With DLPNO-CCSD(T)/CBS//B3LYP-D4 plus ωB97M-V/SMD solvation, we obtain for the oxidation of the Ge–Si bond in the SiGe cluster model GeH2(SiH3)-SiH3 by H2O2 in aqueous solution (1 M etchant, +3 explicit H2O, multi-step oxidation) (remark: this method missed its lab check; ωB97M-V's barriers for Ge and SiGe are far above those from measured etch rates) a Gibbs free energy barrier at 25 °C (largest rise from the reactants or any preceding minimum) of 133.8 kJ/mol and a lg(k/s⁻¹) per bond from Eyring theory at 25 °C and c(etchant) = 1 mol/L of -10.7. With HSE06 ΔSCF on r2SCAN+rVV10 geometries, we obtain for a surface O atom (bonded to Ga and 2 Zn; accepting an H bond from O; 2.9 Å below the adsorbate-free surface's top heavy atom) beside intact adsorbed SiMe2(NMe2)2 on amorphous InGaZnO4 with 6.9 OH per nm² (coverage 0.86 per nm²) (remark: its lab check passed, but had no case like this; one small patch, and a learned potential made the glass; the surface is metastable, as it has a lower form; a bond of the surface opens) an O 1s core-electron binding energy (CEBE) from the adsorbate-free substrate's vacuum level on a scale anchored to one measured line of 535.06 eV and a ΔEB(O 1s) relative to the substrate line of 0.52 eV. Calculations on the removal of one surface atom as GeCl4(g) on initially bare Si0.5Ge0.5(100), with buckled dimers (p(2×2)), after adsorbing 4.9 HCl per nm² (1.23 nm² surface cell) with HSE06//r2SCAN+rVV10 (remark: not checked against measurements; a rebuilt layer, which a real surface needn't reach; an upper bound; one random arrangement of the alloy) yield an energy required for removal at the least strongly held site found, any ligands being taken from the surface of 4.04 eV. Calculations on a vacancy–vacancy defect pair (V_Al–V_N) in AlN (charge +3, spin 3/2, about Cs symmetry, nucleus: N with 4 Al at 1.89 Å, 2.88 Å from the atom with the most spin, mean of 2 alike) with r2SCAN on HSE06 geometries (remark: a state with opposed spins is lower; the ground state is unsure; in a test radical the isotropic part was over 25% off the all-electron value) yield an a_iso(¹⁴N) of 1.59 MHz and an axial part b of the ¹⁴N hyperfine interaction (A∥ = a_iso + 2b) of 0.99 MHz. With r2SCAN-D4//ωB97X-D3(BJ), we obtain for the reactant complex of the gas-phase protolysis SnCl2 + HCOOH → Sn(HCOO)Cl + HCl (singlet) (remark: not checked against measurements) an enthalpy change from the free reactants at 298 K of -85.0 kJ/mol. Calculations on the oxidative-addition channel of the gas-phase Ir(acac)(CO) + NH3 reaction leading to IrH(acac)(NH2)(CO) (acac: acetylacetonate) with transition-state theory with Eckart tunneling on ωB97M-V//ωB97X-D3(BJ) (remark: this method missed its lab check on rates; in ωB97M-V at 300 °C it's limited by collisions, so only an upper bound; overstated, as the saddle lies below the reactants; may be far slower at low pressure; the pair may be trapped as a complex) yield a decadic logarithm of the fraction of reactive collisions in the infinite-pressure limit at 100 °C of 0.0, a decadic logarithm of the fraction of reactive collisions in the infinite-pressure limit at 200 °C of 0.0, a decadic logarithm of the fraction of reactive collisions in the infinite-pressure limit at 300 °C of 0.0 and a decadic logarithm of the fraction of reactive collisions in the infinite-pressure limit at 400 °C of -0.2. With r2SCAN+rVV10, we obtain for the band of the wag of BH2 bonded to two Si (one mode per cell) at the reacting site after the step B2H6(g) → BH3* + BH3(g) (at the two atoms of one dimer (bare Si and bare Si)) on otherwise H-covered Si(001)-2×1 (2.4 nm² cell) (remark: not checked against measurements; this method's intensities are noisy on Si and Ge, and weak ones by twofold or more; the product may have lower forms) a surface-normal component of the infrared intensity per cell of 2.8 km/mol. With PBEsol + Landauer transport, we obtain for the fcc Cu Σ3 [1-10] ATGB with (44-5)/(-2-27) planes (remark: the same calculation in r2SCAN missed its lab check) a RA product of 0.121 fΩ m², a R̄ (incident from (44-5) grain) of 11.0 %, a R̄ (incident from (-2-27) grain) of 12.8 % and a Landauer–Büttiker conductance per unit area of 0.9909 ×10¹⁵ S/m².